Calculated properties

gaseous HfO(OH)2 (name: dihydroxooxohafnium) was studied in ωB97X-D3(BJ), where its Hirshfeld atomic charge of Hf equals 1.01 e, its Hirshfeld partial charge on the terminal oxygen bound to the central hafnium equals -0.54 e and its Hirshfeld (stockholder) charge on each hydroxo group equals -0.23 e.
HCO on N/Ti-terminated TiN(100) was studied in rev-vdW-DF2, where its net QTAIM charge on the adsorbate equals -0.10 e, its ΔΦ_ads at an area of 1.07 nm² per adsorbate equals 0.31 eV and its wavenumber of the stiffest harmonic adsorbate mode equals 2907 cm⁻¹.
The reaction O-[C3H9Si]* + Ru(EtCp)2 → O-Ru(EtCp)* + [C3H9Si]EtCp (Ru(EtCp)2 = bis(ethylcyclopentadienyl)ruthenium) at a full inhibitor layer of (dimethylamino)trimethylsilane (bound by SiMe3(NMe2) + H* → SiC3H9* + C2H7N; 2.7 per nm²), less one molecule per cell, on model native oxide of W: a-WO₃, 4.1 OH nm⁻² (1.46 nm² cell, gas at 10 Pa) was studied in transition-state theory on r²SCAN+rVV10 (remark: not checked against measurements; from a constrained structure, not a true saddle; one patch of a glass that a learned potential made; the final products' energy is unknown; with estimated vibrations), where its log10 of net reaction events per site per second at 150 °C, disregarding competing reactions equals -60.5, its log10 of net reaction events per site per second at 250 °C, disregarding competing reactions equals -49.2 and its log10 of net reaction events per site per second at 350 °C, disregarding competing reactions equals -41.5.
Within HSE06-D3//r²SCAN+rVV10, WF6 adsorbed on bare wurtzite ZnO(10-10) (coverage 0.75 per nm², intact) (remark: not checked against measurements; a bond of the surface opens) is found to have an adsorbate binding energy E_b (more negative = stronger binding) of -2.07 eV.